Simulation summary

Sr3Al2N4 (Pnna) by r²SCAN => electron band mass 0.39 m0
MgMnTiS4 (Imma) by r²SCAN => manganese site moment 4.16 μB, titanium site moment 0.34 μB
Cl6KMoSr (P-31c) by r2SCAN+U+rVV10 => magnetic moment 0.33 μ_B/atom
C4H8F4MoN2O4Zn (P3_121) by r2SCAN+rVV10 => closest H–O contact distance 0.97 Å, closest H–C contact distance 1.08 Å, closest N–C contact distance 1.34 Å, closest H–F contact distance 1.70 Å, closest Mo–O contact distance 1.71 Å, closest Zn–O contact distance 2.03 Å
Ba3Ga2N4 (Pnna) by r²SCAN => electron band mass 0.42 m0
AgSbSr2 (Fm-3m) by r2SCAN + SOC => SOC-induced valence-band spin splitting 0.00 meV, valence-band spin-splitting constant 0.00 eV Å, conduction-band spin splitting 0.00 meV, conduction-band spin-splitting coefficient α 0.00 eV Å
LiHfPdIn (F-43m) by r²SCAN => calculated spin-orbit-corrected direct band-gap energy 1.35 eV
LaY(AsO4)2 (I-4) by r2SCAN shifted to the HSE06 gap => ordinary refractive index at 589 nm 1.90, n (E ∥ c, λ = 589 nm) 1.88
Ba2Ga3Sr2 (C2/m) by r²SCAN => ρ × λ (worst axis) 51.9 ×10⁻¹⁶ Ω m²
FeGe2NiY (I-4m2) by r²SCAN => mean atomic volume 16.3 Å³/atom
kalsilite-type FeKO4Si by r2SCAN+U => Bader volume averaged over K sites 20.2 Å3, Bader volume averaged over Fe sites 9.8 Å3, Bader volume averaged over Si sites 2.8 Å3, Bader volume averaged over O sites 17.9 Å3
SrLaCuGaO5 (Cc) by r²SCAN => electron effective mass for density of states calculations 2.6 m0, effective conduction band density of states (300 K) 1e+20 cm⁻³, CB1–CB2 separation within the CBM spin channel 2.96 eV, hole mass 0.65 m0, hole DOS mass m_dh 1.8 m0, effective valence band density of states (300 K) 5.9e+19 cm⁻³